First-principles data

[transition-state theory on optB88-vdW//r2SCAN+rVV10 (no better than guessing on published processes)] bare Cu(111) versus amorphous SiO2 with 4.1 OH per nm², initial uptake of tetrakis(tert-butoxo)hafnium after the inhibitor bis(dimethylamino)dimethylsilane (100 Pa; a layer with a one-molecule gap in each cell wherever it stays), precursor at 10 Pa (remark: r2SCAN+rVV10 missed its lab check on sticking probabilities; first steps on ideal surfaces, not a film's selectivity; one patch of a glass that a learned potential made; the slab has a lower form; this approach missed its lab check on selectivity; uptake on SiO2 may be too high): log10 of the uptake rate on Cu(111) over that on SiO2 (150 °C) = -0.5